First-principles data

Calculations on Pt5NiGe3 (space group Amm2) with PET-OMat-S (machine-learned potential) yield a shear modulus (Hill average) of 36.42 GPa, a Young's modulus (Hill average) of 101.8 GPa, a Poisson's ratio (Hill average) of 0.398, a longitudinal speed of sound in a polycrystal of 3.774 km/s, a transverse speed of sound in a polycrystal of 1.555 km/s and an elastic Debye temperature of 210.9 K.
Calculations on the (0 0 1) GaCo6Fe5 surface (space group Immm, orthorhombic) (6.0 Å film) with DFT-PBEsol yield a work function of 5.03 eV.
With DFT-PBEsol, we obtain for the (10-10) PbAgCe surface (space group P63mc, hexagonal) (4.2 Å film) a density of states within about 0.2 eV of the Fermi level of 3.811 states/eV per atom, a spin polarisation near the Fermi level of 70.29 % and a largest spin moment on one atom of 1.016 μB.
With r²SCAN+D3(BJ), we obtain for the (0 1 0) diaspore-type HGaO2 surface (5.9 Å film) (remark: doubtful: it includes the strain energy of another functional's geometry) a surface energy of 1.37 J/m².
With DFT-r2SCAN, we obtain for a neutral Zn-on-As antisite in GdZnAsO (space group P4/nmm) (32-atom cell) a computed widest gap near the Fermi level of 0.212 eV and a computed gap between filled and empty levels of 0.000 eV.
Calculations on a freestanding sheet of ZnPbTe2 (space group P3m1, trigonal) (1 layer) with PET-OMAD-S+D3(BJ) (machine-learned potential) yield an energy of formation of 0.03 eV per atom.
With DFT-PBEsol, we obtain for N substituting for O (5-fold site) in CsIO3 (space group Pmn21, orthorhombic) (1 in 18) (remark: doubtful: it relaxed to a cell whose proportions differ from the given one's by over 8%) a net spin moment of the cell of 1 μB and a largest spin moment on one atom of 0.647 μB.
With DFT-r2SCAN, we obtain for HgP2 (space group P43212, tetragonal) an energy of formation of -0.01 eV per atom.
Calculations on Pb3ZnS3Se (space group Amm2, orthorhombic) with DFT-HSE06 yield a lattice constant a of 4.203 Å, a lattice constant b of 8.334 Å, a lattice constant c of 11.46 Å, a density of 7.135 g/cm³, a mean distance to the nearest neighbour of 2.696 Å and a mean distance from Zn to its 6 nearest neighbours of 2.779 Å.
Calculations on the (10-10) AuPt2Sr6 surface (space group P-31m, trigonal) (12.9 Å film) with r²SCAN+rVV10 (remark: doubtful) yield a density of states within about 0.2 eV of the Fermi level of 0.492 states/eV per atom.
Calculations on Ge substituting for S (site 1 of 8) in AsS2 (space group P21) (1 in 16) with PET-OMat-S+D3(BJ) (machine-learned potential) yield a substitution energy of 1.65 eV.
Calculations on Zn substituting for Pt (site 3 of 5) in BiPt12Mg3 (space group P4/mmm, tetragonal) (1 in 24) with PET-OMat-S (machine-learned potential) yield a substitution energy of -0.43 eV.
With HSE06+D3(BJ), we obtain for a neutral S-on-Se antisite in ReTa2S5Se (space group Cm, monoclinic) (36-atom cell) a density of states within about 0.4 eV of the Fermi level of 0.318 states/eV per atom.
Calculations on Cu2HfSeS2 (space group P21/m) with DFT-HSE06 (remark: doubtful: it includes the strain energy of another functional's geometry) yield an energy of mixing from Cu2HfS3 and Cu2HfSe3 in the P21/m structure of 2.756 meV/atom.
With HSE03, we obtain for Rh substituting for Ir in YIrAsO (space group P4/nmm) (1 in 8) a density of states within about 0.4 eV of the Fermi level of 0.255 states/eV per atom.
Calculations on Zn substituting for Hg in SnHgCu2S2Te2 (space group Fmm2, orthorhombic) (1 in 4) with DFT-r2SCAN yield a density of states within about 0.4 eV of the Fermi level of 0.145 states/eV per atom.
With DFT-PBEsol, we obtain for Ni5Pd2Co (space group Immm, orthorhombic) a bulk modulus of 214 GPa.
Calculations on NbTi5CN5 (space group P3m1, trigonal) with GAM yield a density of states within about 0.4 eV of the Fermi level of 0.403 states/eV per atom.
With SCAN, we obtain for Sb substituting for Si in Hf5Si3 (space group P63/mcm, hexagonal) (1 in 12) a density of states within about 0.4 eV of the Fermi level of 0.482 states/eV per atom.
Calculations on Sn2Si6C7Ge (space group R3m, rhombohedral) with DFT-r2SCAN yield a lattice constant a of 3.279 Å and a lattice constant c of 66.00 Å.
With SCAN, we obtain for Ba substituting for Rb (4-fold site) in PdRb2O2 (space group Cmc21, orthorhombic) (1 in 12) a net spin moment of the cell of 1 μB and a largest spin moment on one atom of 0.350 μB.
Calculations on CoSi4 (space group P3121, trigonal) with N12 yield a density of states within about 0.4 eV of the Fermi level of 0.261 states/eV per atom.
With DFT-PBEsol, we obtain for Se substituting for Br (3-fold site) in Ba4SbBr5 (space group C2/m, monoclinic) (1 in 15) a net spin moment of the cell of 1 μB and a largest spin moment on one atom of 0.250 μB.
Calculations on Cu4AuAgI4Br4 (space group Imm2, orthorhombic) with PET-OMat-S (machine-learned potential) yield an energy of formation of -0.34 eV per atom.
With OFR2, we obtain for the (0 0 1) Zn8Ag2Ir surface (space group Immm, orthorhombic) (11.3 Å film) (remark: doubtful: it includes the strain energy of another functional's geometry) a surface energy of 1.04 J/m².
Calculations on a neutral Ca-on-Na antisite in InCa3Na3P4 (space group P63mc, hexagonal) (44-atom cell, from the pure elements) with MACE-MPA-0 (machine-learned potential) yield a defect formation energy of -1.02 eV.
Calculations on Bi2AuRb2Cs3 (space group R-3m, rhombohedral) with DFT-PBEsol yield an energy of formation of -0.42 eV per atom.
Calculations on ZrCu2STe2 (space group C2/m, monoclinic) with MS0 (remark: doubtful: it includes the strain energy of another functional's geometry) yield an energy of formation of -0.70 eV per atom.
Calculations on a neutral O-site vacancy (site 3 of 4) in O2I (space group P21/c, monoclinic) (24-atom cell) with DSH yield a computed widest gap near the Fermi level of 3.257 eV and a computed gap between filled and empty levels of 3.257 eV.
Calculations on a freestanding sheet of CaS2O6 (space group R3, rhombohedral) (1 layer) with HSE06+D3 yield a computed band gap of 7.50 eV.
In experiments on NiBr2 (phase not stated), the density is 5.098 g/cm³ (first of two forms, not specified which, pycnometry). With r²SCAN+rVV10, we obtain for NiBr2 (space group P21/c, monoclinic) a lattice constant a of 5.693 Å, a lattice constant b of 3.997 Å, a lattice constant c of 6.265 Å, a density of 5.136 g/cm³, a mean distance to the nearest neighbour of 2.336 Å and a mean distance from Br to its 2 nearest neighbours of 2.338 Å.
Calculations on a neutral Si-site vacancy in MoZr2Si2 (space group P4/mbm, tetragonal) (30-atom cell) with DFT-r2SCAN yield a mean outward shift of the defect site's first shell of neighbours of -0.024 Å and a largest shift of a host atom of 0.081 Å.